Simulation summary

DFT-HSE06 predicts that Sn3GeO5 (P2_1, no. 4) has a magnetization M of 0.00 μB per atom.
r2SCAN+rVV10 predicts that GaAl2N3 (Cmc2_1, no. 36) has a magnetization M of 0.00 μB per atom.
r2SCAN+rVV10 predicts that Zr3As (P4_2/n, no. 86) has a magnetization M of 0.00 μB per atom.
DFT-r2SCAN gives NbMo4 (I4/mmm, no. 139) a magnetization M of 0.00 μB per atom.
DFT-HSE06 gives tetragonal spinel Cu2GeO4 a magnetization M of 0.00 μB per atom.
DFT-r2SCAN gives ZrMoGe (Pnma, no. 62) a magnetization M of 0.00 μB per atom.
r2SCAN+rVV10 gives CaPb31Se32 (Pm-3m, no. 221) a magnetization M of 0.00 μB per atom.
r2SCAN+rVV10 predicts that LiCaMgSiN3 (C2/m) has a magnetization M of 0.00 μB per atom.
OFR2 gives V3CrC (C2/m, no. 12) a magnetization M of 0.00 μB per atom.
DFT-r2SCAN predicts that LaRh3 (P6_3/mmc, no. 194) has a magnetization M of 0.00 μB per atom.
DFT-r2SCAN gives Ti2IrB2 (Pnnm, no. 58) a magnetization M of 0.00 μB per atom.
rev-vdW-DF2 predicts that TbOBr (R-3m, no. 166) (remark: 4f moments left out) has a magnetization M of 0.00 μB per atom.
DFT-r2SCAN predicts that Sr2Ca3Pb3 (P6_3/mcm, no. 193) has a magnetization M of 0.00 μB per atom.
DFT-r2SCAN predicts that Ca5Cu2N4 (P4/ncc, no. 130) has a magnetization M of 0.00 μB per atom.
DFT-r2SCAN gives SrAl2S4 (Cccm) a magnetization M of 0.00 μB per atom.
r2SCAN+rVV10 predicts that Sc3AlSi2 (Immm, no. 71) has a magnetization M of 0.00 μB per atom.
DFT-r2SCAN predicts that SrSiF6 (R-3m, no. 166) has a magnetization M of 0.00 μB per atom.
r2SCAN+rVV10 predicts that AcH2I (P-3m1) has a magnetization M of 0.00 μB per atom.
DFT (LDA) gives Pd5Al2Si (Pbam, no. 55) a magnetization M of 0.00 μB per atom.
DFT-r2SCAN predicts that Y2Cu2Pb (P4/mbm) has a magnetization M of 0.00 μB per atom.
DFT-r2SCAN gives Zr5TiN6 (C2/m, no. 12) a magnetization M of 0.00 μB per atom.
DFT-r2SCAN gives NdRe2Si2B (P4/mmm, no. 123) (remark: 4f moments left out) a magnetization M of 0.00 μB per atom.
DFT-HSE06 predicts that Zn8Sc15SbO32 (R-3m, no. 166) has a magnetization M of 0.00 μB per atom.
r2SCAN+D4 gives Te2O3F2 (P-1) a magnetization M of 0.00 μB per atom.